## (100)-oriented tetragonal SrPd2As2 surface in I4/mmm, 4.4 Å thin film
PBE+rVV10L results
N(E) within ~0.2 eV of EF: 0.447 states/eV per atom